Calculated properties

[HSE06] VLi3O4 (#121) (remark: doubtful): hole mass (harmonic mean over directions) = 5.231 m_e
[r2SCAN] ZnPt6W (#123): lattice constant a = 3.932 Å, lattice constant c = 7.810 Å, density = 19.52 g/cm³, mean distance to the nearest neighbour = 2.751 Å